With HSE06-D3(BJ)//r2SCAN+rVV10, we obtain for the reaction O-H* + AlMe2(OiPr) → O-AlMe2* + iPrOH (AlMe2(OiPr) = isopropoxodimethylaluminium) at a full inhibitor layer of aniline (bound by aniline + OH* → C6H6N* + H2O; 4.5 per nm²), less one molecule per cell, on a-Al2O3 (7.2 OH/nm²) (A = 1.11 nm² per cell) (remark: not checked against measurements; an unconfirmed saddle; one patch of a glass that a learned potential made; the slab has a lower form) an E_TS relative to the separated reactants of -0.17 eV, a barrier height measured from the adsorbed state of 0.89 eV and a shift of the transition-state energy by the inhibitor, inhibited less uninhibited surface, each at its best site of 2.24 eV.

Calculations on the reaction HfCl4 → HfCl3* + Cl* at a full inhibitor layer of aniline (bound by aniline + OH* → C6H6N* + H2O; 4.3 per nm²) on a-InGaZnO4 (6.9 OH/nm²) (A = 1.16 nm² per cell) with HSE06-D3(BJ)//r2SCAN+rVV10 (remark: not checked against measurements; an unconfirmed saddle; one patch of a glass that a learned potential made; the slab has a lower form) yield an E_TS relative to the separated reactants of 1.03 eV, a barrier height measured from the adsorbed state of 1.70 eV and a shift of the transition-state energy by the inhibitor, inhibited less uninhibited surface, each at its best site of 2.90 eV.

With r2SCAN+rVV10, we obtain for the reaction O-H* + MoO2Cl2 → O-MoO2Cl* + HCl at a full inhibitor layer of butyl(dimethylamino)dimethylsilane (bound by SiMe2(nBu)(NMe2) + H* → SiC6H15* + C2H7N; 2.1 per nm²) on a-SiO2 (4.1 OH/nm²) (A = 1.45 nm² per cell) (remark: not checked against measurements; one patch of a glass that a learned potential made; the slab has a lower form) an E_TS relative to the separated reactants of 0.44 eV, a barrier height measured from the adsorbed state of 0.97 eV, a ΔE_r for forming the adsorbed products from the non-interacting reactants of 0.11 eV and a reaction energy including product desorption, relative to the separated reactants of 0.11 eV.

Calculations on the reaction Hf(MeCp)2Me(OMe) → C14H19HfO* + H* (by C-H scission; Hf(MeCp)2Me(OMe) = methoxo(methyl)bis(methylcyclopentadienyl)hafnium) at a full inhibitor layer of trimethoxy(propyl)silane (bound by Si(nPr)(OMe)3 → SiC6H15O3* + ½ H2; 1.9 per nm²) on pristine Ru(0001) (A = 1.57 nm² per cell) with rev-vdW-DF2//r2SCAN+rVV10 (remark: not checked against measurements) yield an E_TS relative to the separated reactants of 1.60 eV, a barrier height measured from the adsorbed state of 2.27 eV and a shift of the transition-state energy by the inhibitor, inhibited less uninhibited surface, each at its best site of 3.33 eV.

Calculations on the reaction BuSH → SBu* + H* (by S-H scission; BuSH = butanethiol) on hydroxylated m-ZrO2(-111) with 4.5 bridging OH/nm² (A = 1.33 nm² per cell) with optB88-vdW//r2SCAN+rVV10 (remark: r2SCAN+rVV10 missed its lab check on barriers) yield an E_TS relative to the separated reactants of -0.96 eV.

Calculations on the reaction MoCl5 → MoCl5* (between the inhibitors) at a full inhibitor layer of butylphosphonic acid (bound by BuPO3H2 → PC4H10O3* + H*; 3.8 per nm²) on bare C54-TiSi2(001) (1.57 nm² cell) with rev-vdW-DF2//r2SCAN+rVV10 (remark: not checked against measurements; the slab has a lower form; the top may be a constrained point on the way into the layer) yield an E_TS relative to the separated reactants of -1.24 eV.

Calculations on the reaction O-H* + HfI4 → O-HfI3* + HI at a full inhibitor layer of ethanol (bound by EtOH + OH* → C2H5O* + H2O; 5.9 per nm²) on a-HfO2 (6.7 OH/nm²) (A = 1.19 nm² per cell) with rev-vdW-DF2//r2SCAN+rVV10 (remark: not checked against measurements; a lower path may exist; an unconfirmed saddle; one patch of a glass that a learned potential made) yield an E_TS relative to the separated reactants of 0.53 eV, a barrier height measured from the adsorbed state of 1.13 eV and a shift of the transition-state energy by the inhibitor, inhibited less uninhibited surface, each at its best site of 2.26 eV.

With rev-vdW-DF2//r2SCAN+rVV10, we obtain for the reaction RuO4 → RuO4* (in which the surface's Si-N bond parts) at a full inhibitor layer of octylphosphonic acid (bound by OctPO3H2 + NH2* → PC8H18O3* + NH3; 4.3 per nm²) on amorphous Si3N4 with 4.3 NH2 and 4.3 NH per nm² (1.16 nm² cell) (remark: not checked against measurements; from a constrained structure, not a true saddle; its edge-sharing tetrahedra may be unusually reactive; one patch of a glass that a learned potential made; the slab has a lower form) an E_TS relative to the separated reactants of 5.10 eV, a barrier height measured from the adsorbed state of 5.39 eV and a shift of the transition-state energy by the inhibitor, inhibited less uninhibited surface, each at its best site of 4.77 eV.

Calculations on the reaction Ru(EtCp)2 → C14H17Ru* + H* (by C-H scission, on the surface's metal atoms; Ru(EtCp)2 = bis(ethylcyclopentadienyl)ruthenium) on bare TiN(100) surface (A = 1.16 nm² per cell) with rev-vdW-DF2//r2SCAN+rVV10 (remark: r2SCAN+rVV10 missed its lab check on barriers; crowded by its periodic images) yield an E_TS relative to the separated reactants of 0.49 eV.

Calculations on the reaction Hf(NMe2)4 → C8H23HfN4* + H* (by C-H scission; Hf(NMe2)4 = tetrakis(dimethylamido)hafnium) at a full inhibitor layer of trimethoxy(propyl)silane (bound by Si(nPr)(OMe)3 → SiC5H13O2* + CH2O* + ½ H2; 2.0 per nm²) on pristine Mo(110) (A = 1.54 nm² per cell) with rev-vdW-DF2//r2SCAN+rVV10 (remark: not checked against measurements; the inhibitors move aside, over an unknown barrier) yield an E_TS relative to the separated reactants of 0.53 eV, a barrier height measured from the adsorbed state of 1.18 eV, a shift of the transition-state energy by the inhibitor, inhibited less uninhibited surface, each at its best site of 3.35 eV and a ΔE_r for forming the adsorbed products from the non-interacting reactants of -0.48 eV.

With r2SCAN+rVV10, we obtain for the reaction LaCp3 → C15H14La* + H* (by C-H scission; LaCp3 = tris(cyclopentadienyl)lanthanum) on bare W(110) (1.13 nm² cell) (remark: this method missed its lab check on barriers; crowded by its periodic images) an E_TS relative to the separated reactants of -3.49 eV.

Calculations on the reaction O-[C4H12NSi]* + Hf(NMe2)4 → O-Hf(NMe2)3* + [C4H12NSi]NMe2 (Hf(NMe2)4 = tetrakis(dimethylamido)hafnium) at a full inhibitor layer of bis(dimethylamino)dimethylsilane (bound by SiMe2(NMe2)2 + H* → SiC4H12N* + C2H7N; 3.1 per nm²), less one molecule per cell, on a-Ta2O5 (4.7 OH/nm²) (A = 1.27 nm² per cell) with HSE06-D3(BJ)//r2SCAN+rVV10 (remark: not checked against measurements; from a constrained structure, not a true saddle; one patch of a glass that a learned potential made; other bonds change too; the slab has a lower form; the true top may be higher) yield an E_TS relative to the separated reactants of 0.60 eV and a barrier height measured from the adsorbed state of 1.56 eV.

Calculations on the reaction HfCp(NMe2)3 → C11H22HfN3* + H* (by C-H scission; HfCp(NMe2)3 = (cyclopentadienyl)tris(dimethylamido)hafnium) at a full inhibitor layer of HCOOH (bound by HCOOH → CHO2* + ½ H2; 6.7 per nm²), less one molecule per cell, on bare Cu(111) (1.48 nm² cell) with rev-vdW-DF2//r2SCAN+rVV10 (remark: not checked against measurements) yield an E_TS relative to the separated reactants of -0.47 eV, a barrier height measured from the adsorbed state of 0.33 eV, a shift of the transition-state energy by the inhibitor, inhibited less uninhibited surface, each at its best site of -0.12 eV and a ΔE_r for forming the adsorbed products from the non-interacting reactants of -0.97 eV.

Calculations on the reaction Si-CH3 + H2 → Si-H + CH4 of one molecule with one Si-CH3 bond in OSG network (SiCOH) of composition Si30C10O55H30 with a third as many CH3 groups as silicon atoms (for one 1.84 Å Si–C bond selected for low transition-state energy, attacked Si coordinated by 3 O and 1 C, leaving C by 3 H and 1 Si, at 109°, 110° and 115° to the breaking bond) with r2SCAN+rVV10 (remark: barely checked against measurements; the glass is a bond-switching model; other bonds change too; probably about 0.2 eV too low, to judge by coupled cluster on molecules) yield a barrier height ΔE‡ relative to the infinitely separated molecule and glass of 2.85 eV and an E_TS − E(lowest state of the molecule beside the bond) of 2.92 eV.